Calculated properties

Calculations on Pb₂OTe (R3̄m, No. 166) with LDA (remark: doubtful) yield a density of states within about 0.2 eV of the Fermi level of 0.033 states/eV per atom.
With RPBE, we obtain for SnSi2CGe2 (P3m1) a density of states within about 0.2 eV of the Fermi level of 0.271 states/eV per atom.
With GGA-PBE, we obtain for Ge₃C (P4̄m2, No. 115) (under uniaxial strain of +2% in the [100] direction, other dimensions fixed) a density of states within about 0.2 eV of the Fermi level of 0.123 states/eV per atom, an energy relative to the unstrained cell of 2.893 meV/atom and a uniaxial stress, positive in tension of 2.996 GPa.
With GGA-PBE, we obtain for rutile iridium oxide (-1% [001] uniaxial strain) a density of states within about 0.2 eV of the Fermi level of 0.516 states/eV per atom, an energy relative to the unstrained cell of 1.600 meV/atom and a uniaxial stress, positive in tension of -4.557 GPa.